Computed values

- Sr3Mg2Ag2Bi4 in P-3m1, +2.4% biaxial strain in the (0001) plane: PBEsol E_strain 10.51 meV atom⁻¹, mean in-plane normal stress in the tension-positive convention 2.230 GPa
- Ni2In-type SrF2, at 12 GPa: PBEsol computed band gap E_g 6.41 eV